Sc2O2S in P63/mmc; r2SCAN+rVV10; maximum acousto-optic figure of merit M2 for longitudinal waves: 0.50 10⁻¹⁵ s³/kg; maximum Brillouin figure of merit n⁷p²/(ρv): 70.9 10⁻⁹ m² s/kg; pressure coefficient of the mean refractive index: 0.74 10⁻³ per GPa; stress-optical constant C_max: 2.73 per TPa
Cd11In in Amm2; r2SCAN meta-GGA; total magnetic moment per atom: 0.00 μB/atom
MgGeB2O6 in R-3; Boltzmann equation in r2SCAN; fraction of the phonon thermal conductivity carried by interband tunneling at room temperature (r2SCAN BTE): 1.50 %; ratio of maximum to minimum directional lattice thermal conductivity at room temperature from the Boltzmann transport equation with the r2SCAN functional: 1.70; κ_lat along the lowest-conductivity axis (T = 300 K, BTE, r²SCAN): 13.15 W/m-K; mean relative phonon linewidth at room temperature (BTE, r2SCAN): 0.74 %; r2SCAN direction-averaged lattice thermal conductivity κL at room temperature: 19.25 W/m-K
K3NdP2O8 in P21/m; the Bethe-Salpeter equation for an X-ray absorption spectrum (on r2SCAN's bands); Bethe–Salpeter P 1s photoabsorption cross section at the lowest-energy peak: 0.69 Mb